Simulation summary

When Nb2Mo2Se5Te3 in P3m1 is calculated with SevenNet-0 (machine-learned potential) (remark: doubtful: it includes the strain energy of another functional's geometry), the ΔE_f is -0.60 eV atom⁻¹.
When Ge2Pb5C in Pm is calculated with PET-MAD-S 1.6 (machine-learned potential) (remark: doubtful: it relaxed to a cell whose proportions differ from the given one's by over 8%), the ΔE_f is 0.50 eV atom⁻¹.
We ran SCAN on InGaAl2P4 in Cm and found that its ΔE_f is -0.57 eV atom⁻¹.
When Sn2S2SeTe in P3m1 (P3m1-ordered, unlike-pair fraction 10%) is calculated with PET-OMAD-S (machine-learned potential) (remark: doubtful: it includes the strain energy of another functional's geometry), the ΔE_f is -0.29 eV atom⁻¹.